r2SCAN+rVV10 gives potassium niobium telluride (KNbTe₂) [P6₃/mmc] (elements: Nb and Te) an energy of the cheapest swap of Nb and Te of 5.53 eV.